DFT results

the gas-phase reaction VCl3(OtBu) → VCl3 + OtBu by a collision-limit estimate on CCSD(T)//PBE0-D3(BJ) (remark: not checked against measurements; the program warned about an electronic state) → log₁₀ of the upper-bound high-pressure-limit rate coefficient in s⁻¹ at 200 °C -21.5, log₁₀ of the upper-bound high-pressure-limit rate coefficient in s⁻¹ at 300 °C -14.4, log₁₀ of the upper-bound high-pressure-limit rate coefficient in s⁻¹ at 400 °C -9.4
β-Si3N4(0001) with 6.0 NH2 and 6.0 NH per nm², reaction N-Hf(C5H5)(NMe2)2* + NH3 → N-Hf(C5H5)(NH2)(NMe2)* + HNMe2 (co-reactant's ligand exchange; following N-H* + HfCp(NMe2)3 → N-Hf(C5H5)(NMe2)2* + HNMe2; the grafted Hf is bonded to one NH of the surface), 1.50 nm² cell by transition-state theory on rev-vdW-DF2//r2SCAN+rVV10 (remark: r2SCAN+rVV10 missed its lab check on barriers) → log10(rate/s⁻¹) per free site from the gas at 1 Torr, 100 °C -3.6, log10(rate/s⁻¹) per free site from the gas at 1 Torr, 200 °C -2.4, log10(rate/s⁻¹) per free site from the gas at 1 Torr, 300 °C -1.6, log10(rate/s⁻¹) per free site from the gas at 1 Torr, 400 °C -1.0, log k (base 10, s⁻¹) referenced to the adsorbed state, T = 100 °C 2.6, log k (base 10, s⁻¹) referenced to the adsorbed state, T = 200 °C 4.5
boron-doped HfO₂ in the polar Pca2_1 phase, B on 12.5% of cation sites with compensating V_O on 3.12% of O sites, stress-free, one quasi-random Hf28B4O62 cell, uniform polarization reversal with oxygen crossing the cation planes, through Pbcm by LDA (remark: not checked against measurements) → switching barrier Eb 238.4 meV per formula unit, energy of the switched state referenced to the as-built state, dopants staying on the same sites -7.8 meV per formula unit, spontaneous polarisation along c, taken as half the switched charge 79.7 μC/cm²
a-SiO₂ with 4.1 F atoms/nm², etch step (*O)2SiF2 + FNO(g) → (*O)SiF3 + *ONO (FNO breaking the Si-O back bond), at the Si that starts bonded to F at 1.56, F at 1.58, O at 1.60 and O at 1.61 Å, whose 1.61 Å bond breaks, 1.45 nm² cell by transition-state theory on HSE06-D3(BJ)//r2SCAN+rVV10 (remark: r2SCAN+rVV10 missed its lab check on barriers; a lower path may exist; one patch of a glass that a learned potential made; one site of one small amorphous model; the surface is metastable, as it has a lower form) → log10(r/s⁻¹) for barrier crossing per vacant site from the gas at 1 Torr and 25 °C -3.6, log10(r/s⁻¹) for barrier crossing per vacant site from the gas at 1 Torr and 250 °C -1.6, log10(r/s⁻¹) for barrier crossing per vacant site from the gas at 1 Torr and 600 °C -0.3, decadic logarithm of the barrier-crossing rate constant in s⁻¹ from the adsorbed state at 25 °C 3.1, decadic logarithm of the barrier-crossing rate constant in s⁻¹ from the adsorbed state at 250 °C 6.4, decadic logarithm of the barrier-crossing rate constant in s⁻¹ from the adsorbed state at 600 °C 8.2
dissociation of adsorbed H₂O into adsorbed OH and H on F-precovered Ir(111) (13.6 F atoms per nm²), 1.03 nm² cell by optB88-vdW//rev-vdW-DF2 (remark: the same calculation in rev-vdW-DF2 missed its lab check on clean surfaces' barriers; any barrier to entering the layer is left out) → transition-state energy referenced to the vapor-phase reactant -0.04 eV
amorphous In-Ga-Zn-O (In:Ga:Zn = 2:1:2), H atom (neighbours Zn at 1.60 Å (which has 3 O), In at 2.31 Å (5 O), In at 2.32 Å (4 O); nearest O at 2.73 and 2.80 Å) at an O vacancy holding one H (charge -1; as H on metal; the missing O was bonded to 2 In, 1 Ga and 1 Zn; nearest metals Zn at 1.9 Å, In at 2.0 Å, In at 2.5 Å, Ga at 2.6 Å and Zn at 3.2 Å) by HSE06 on r2SCAN geometries (remark: such values missed their lab check, which had only other elements; a learned potential made the glass; metals trap two of the electrons, and in HSE06 such forms are almost never as stable as charge +1) → quadrupolar coupling C_Q(²H) 0.063 MHz, asymmetry ηQ of the quadrupole coupling tensor 0.26
polar orthorhombic (Pca21) Hf0.5Zr0.5O2 with uncompensated vacancies on 3.12% of the O sites, (111) film at -2% biaxial strain, one quasi-random Hf16Zr16O62 cell by LDA (remark: not checked against measurements) → lattice parameter a 5.150 Å, cell length b 4.966 Å, lattice constant c 4.954 Å
the reaction Al(acac)Cl2* → AlCl2* + acac* on Al-terminated θ-CuAl2(001), acac: acetylacetonate by r2SCAN+rVV10//rev-vdW-DF2 (remark: the same calculation in rev-vdW-DF2 missed its lab check; an adsorbate has partly split; DFT didn't follow the whole path) → energy barrier for the surface reaction from the adsorbed initial state 0.99 eV